When a surface Rh atom (bonded to 9 Rh, and to Mo of the adsorbate; 0.1 Å above the adsorbate-free surface's top heavy atom) beside intact adsorbed MoF6 on bare Rh(111) (coverage 1.01 per nm²) is calculated with r2SCAN on r2SCAN+rVV10 geometries, the ground-state Bader charge of Rh is -0.17 e and the Q_Bader of Rh (final state, incl. core-hole charge) is -0.26 e.